In₈N₇Sb (P-4m2, No. 115) was studied in HISS+SOC, where its volume per atom equals 16.9 Å3/atom.

NaUO₃ (Pm-3m, No. 221) was studied in PBEsol+SOC, where its total magnetic moment per atom equals 0.16 μB per atom.